DFT results

formula & symmetry & method & result \\
\hline
Zn3Co3(AsO4)4 & P21/c & r2SCAN+U & m_e* (DOS) 0.39 m_e; CB effective density of states at room temperature 6.1e+18 per cm³; energy offset of the next same-spin conduction band 0.41 eV; hole effective mass 27 m_e; m_dh* 14 m_e; valence band effective density of states N_v at room temperature 1.3e+21 per cm³ \\
Nb3TeCl7 & P-3m1 & r2SCAN+rVV10 & m_e* (DOS) 10 m_e; CB effective density of states at room temperature 8e+20 per cm³; energy of the next conduction band above the lowest one 0.00 eV; hole effective mass 4.4 m_e; m_dh* 6.3 m_e; valence band effective density of states N_v at room temperature 4e+20 per cm³ \\
RbTl(CO3)2 & C2/c & r2SCAN & m_e* (DOS) 0.87 m_e; CB effective density of states at room temperature 2e+19 per cm³; energy of the next conduction band above the lowest one 0.13 eV; hole effective mass 2.7 m_e; m_dh* 5.9 m_e; valence band effective density of states N_v at room temperature 3.6e+20 per cm³ \\
BaCa(SeO4)2 & R-3 & r2SCAN & m_e* (DOS) 0.58 m_e; CB effective density of states at room temperature 1.1e+19 per cm³; energy of the next conduction band above the lowest one 1.20 eV; hole effective mass 4.9 m_e; m_dh* 7.3 m_e; valence band effective density of states N_v at room temperature 5e+20 per cm³ \\
bismuth tungstate & Cmc21 & r2SCAN & m_e* (DOS) 4.1 m_e; CB effective density of states at room temperature 2.1e+20 per cm³; energy of the next conduction band above the lowest one 0.81 eV; hole effective mass 2.9 m_e; m_dh* 6.7 m_e; valence band effective density of states N_v at room temperature 4.4e+20 per cm³ \\
MnGa2MoO6 & C2/c & r2SCAN+U & m_e* (DOS) 11 m_e; CB effective density of states at room temperature 9.5e+20 per cm³; energy offset of the next same-spin conduction band 0.91 eV; hole effective mass 6.8 m_e; m_dh* 9.4 m_e; valence band effective density of states N_v at room temperature 7.2e+20 per cm³ \\
BaS2O7 & P-1 & r2SCAN & m_e* (DOS) 0.66 m_e; CB effective density of states at room temperature 1.4e+19 per cm³; energy of the next conduction band above the lowest one 0.68 eV; hole effective mass 4.3 m_e; m_dh* 8.3 m_e; valence band effective density of states N_v at room temperature 6e+20 per cm³ \\
K4HgNp3O12 & Im-3m & r2SCAN & m_e* (DOS) 0.84 m_e; CB effective density of states at room temperature 1.9e+19 per cm³; energy offset of the next same-spin conduction band 0.23 eV; m_dh* 50 m_e; valence band effective density of states N_v at room temperature 8.8e+21 per cm³; energy offset ΔE to the next same-spin valence band 0.00 eV \\
NH4CH2NS2 & Pca21 & r2SCAN+rVV10 & m_e* (DOS) 2.1 m_e; CB effective density of states at room temperature 7.4e+19 per cm³; energy of the next conduction band above the lowest one 0.11 eV; hole effective mass 2.9 m_e; m_dh* 4.8 m_e; valence band effective density of states N_v at room temperature 2.6e+20 per cm³ \\
GdAuSe2 & P-421m & r2SCAN & m_e* (DOS) 0.23 m_e; CB effective density of states at room temperature 2.8e+18 per cm³; energy offset of the next same-spin conduction band 0.85 eV; hole effective mass 0.67 m_e; m_dh* 0.86 m_e; valence band effective density of states N_v at room temperature 2e+19 per cm³ \\
AgGa3As2Se2 & P-4m2 & r2SCAN & m_e* (DOS) 0.068 m_e; CB effective density of states at room temperature 4.4e+17 per cm³; energy of the next conduction band above the lowest one 1.14 eV; hole effective mass 0.67 m_e; m_dh* 1.5 m_e; valence band effective density of states N_v at room temperature 4.6e+19 per cm³ \\
Na2PuSe2S & C2/m & r2SCAN & m_e* (DOS) 8.4 m_e; CB effective density of states at room temperature 6.1e+20 per cm³; energy offset of the next same-spin conduction band 0.00 eV; energy of the opposite-spin conduction band minimum above the CBM 1.47 eV; hole effective mass 1.4 m_e; m_dh* 1.4 m_e \\
SrTiSiO5 & C2/c & r2SCAN & m_e* (DOS) 6.2 m_e; CB effective density of states at room temperature 3.8e+20 per cm³; energy of the next conduction band above the lowest one 0.05 eV; hole effective mass 2.8 m_e; m_dh* 4.7 m_e; valence band effective density of states N_v at room temperature 2.5e+20 per cm³ \\
Bi3O2(PO4)2 & P-1 & r2SCAN & m_e* (DOS) 6.4 m_e; CB effective density of states at room temperature 4.1e+20 per cm³; energy offset of the next same-spin conduction band 0.01 eV; hole effective mass 13 m_e; m_dh* 12 m_e; valence band effective density of states N_v at room temperature 1.1e+21 per cm³ \\
LiGaUCl6 & P-31c & r2SCAN+U & m_e* (DOS) 17 m_e; CB effective density of states at room temperature 1.8e+21 per cm³; energy offset of the next same-spin conduction band 0.00 eV; energy of the opposite-spin conduction band minimum above the CBM 0.93 eV; hole effective mass 1.9 m_e; m_dh* 1.1 m_e \\
LiTlZnF4 & P21/m & r2SCAN & m_e* (DOS) 1.1 m_e; CB effective density of states at room temperature 3e+19 per cm³; energy of the next conduction band above the lowest one 0.59 eV; hole effective mass 2.4 m_e; m_dh* 8.7 m_e; valence band effective density of states N_v at room temperature 6.5e+20 per cm³ \\
Li2Zr2Ir2SnGe & P-4m2 & r2SCAN & m_e* (DOS) 3.7 m_e; CB effective density of states at room temperature 1.8e+20 per cm³; energy of the next conduction band above the lowest one 0.00 eV; hole effective mass 0.79 m_e; m_dh* 1.6 m_e; valence band effective density of states N_v at room temperature 5e+19 per cm³ \\
NaAgZn2F6 & C2/c & r2SCAN & m_e* (DOS) 0.53 m_e; CB effective density of states at room temperature 9.5e+18 per cm³; energy of the next conduction band above the lowest one 3.16 eV; hole effective mass 42 m_e; m_dh* 32 m_e; valence band effective density of states N_v at room temperature 4.6e+21 per cm³ \\
LiAgS4O14 & P-1 & r2SCAN & m_e* (DOS) 15 m_e; CB effective density of states at room temperature 1.5e+21 per cm³; energy of the next conduction band above the lowest one 4.89 eV; hole effective mass 19 m_e; m_dh* 18 m_e; valence band effective density of states N_v at room temperature 2e+21 per cm³ \\
Rb2Cd2PoO6 & C2/m & r2SCAN & m_e* (DOS) 0.49 m_e; CB effective density of states at room temperature 8.7e+18 per cm³; energy of the next conduction band above the lowest one 3.04 eV; hole effective mass 5.6 m_e; m_dh* 11 m_e; valence band effective density of states N_v at room temperature 9.7e+20 per cm³ \\
CsPbCuF6 & Imma & r2SCAN & m_e* (DOS) 6.2 m_e; CB effective density of states at room temperature 3.9e+20 per cm³; energy offset of the next same-spin conduction band 0.00 eV; hole effective mass 2.0 m_e; m_dh* 2.7 m_e; valence band effective density of states N_v at room temperature 1.1e+20 per cm³ \\
Cs2MnAuS4 & Amm2 & r2SCAN+rVV10 & m_e* (DOS) 1.3 m_e; CB effective density of states at room temperature 3.6e+19 per cm³; energy offset of the next same-spin conduction band 0.37 eV; hole effective mass 3.7 m_e; m_dh* 5.5 m_e; valence band effective density of states N_v at room temperature 3.3e+20 per cm³ \\
Ba2LaMoO6 & C2/m & r2SCAN+U & m_e* (DOS) 2.0 m_e; CB effective density of states at room temperature 6.9e+19 per cm³; energy offset of the next same-spin conduction band 0.19 eV; hole effective mass 5.8 m_e; m_dh* 8.4 m_e; valence band effective density of states N_v at room temperature 6.1e+20 per cm³ \\
nickel carbonate & Pnma & r2SCAN+U & m_e* (DOS) 24 m_e; CB effective density of states at room temperature 3e+21 per cm³; energy offset of the next same-spin conduction band 0.00 eV; hole effective mass 3.7 m_e; m_dh* 6.8 m_e; valence band effective density of states N_v at room temperature 4.4e+20 per cm³ \\
K3Na3VCl8 & R-3m & r2SCAN+U+rVV10 & m_e* (DOS) 2.1 m_e; CB effective density of states at room temperature 7.5e+19 per cm³; energy offset of the next same-spin conduction band 0.24 eV; energy of the opposite-spin conduction band minimum above the CBM 0.26 eV; hole effective mass 33 m_e; m_dh* 18 m_e \\
Li2PbRh2O6 & C2/m & r2SCAN & m_e* (DOS) 0.85 m_e; CB effective density of states at room temperature 2e+19 per cm³; energy of the next conduction band above the lowest one 0.97 eV; hole effective mass 2.7 m_e; m_dh* 3.5 m_e; valence band effective density of states N_v at room temperature 1.6e+20 per cm³ \\
Tl3PaTe4 & Cmmm & r2SCAN+rVV10 & m_e* (DOS) 7.1 m_e; CB effective density of states at room temperature 4.7e+20 per cm³; energy of the next conduction band above the lowest one 0.04 eV; hole effective mass 0.51 m_e; m_dh* 0.76 m_e; valence band effective density of states N_v at room temperature 1.7e+19 per cm³ \\
LaCrTe3 & Pnma & r2SCAN+rVV10 & m_e* (DOS) 3.3 m_e; CB effective density of states at room temperature 1.5e+20 per cm³; energy offset of the next same-spin conduction band 0.00 eV; hole effective mass 0.54 m_e; m_dh* 0.81 m_e; valence band effective density of states N_v at room temperature 1.8e+19 per cm³ \\
YCuTe2 & P3m1 & r2SCAN+rVV10 & m_e* (DOS) 1.6 m_e; CB effective density of states at room temperature 4.9e+19 per cm³; energy of the next conduction band above the lowest one 1.68 eV; hole effective mass 0.43 m_e; m_dh* 0.93 m_e; valence band effective density of states N_v at room temperature 2.3e+19 per cm³ \\
Cs2CrI2Cl2 & Cmce & r2SCAN+U+rVV10 & m_e* (DOS) 4.4 m_e; CB effective density of states at room temperature 2.3e+20 per cm³; energy offset of the next same-spin conduction band 0.00 eV; energy of the opposite-spin conduction band minimum above the CBM 2.16 eV; hole effective mass 2.5 m_e; m_dh* 5.5 m_e \\
Cs2Li2SiS4 & P-1 & r2SCAN+rVV10 & m_e* (DOS) 0.58 m_e; CB effective density of states at room temperature 1.1e+19 per cm³; energy of the next conduction band above the lowest one 0.63 eV; hole effective mass 2.8 m_e; m_dh* 3.0 m_e; valence band effective density of states N_v at room temperature 1.3e+20 per cm³ \\
Mg2InOsO6 & R3 & r2SCAN & m_e* (DOS) 2.1 m_e; CB effective density of states at room temperature 7.6e+19 per cm³; energy offset of the next same-spin conduction band 0.26 eV; hole effective mass 5.7 m_e; m_dh* 6.2 m_e; valence band effective density of states N_v at room temperature 3.8e+20 per cm³ \\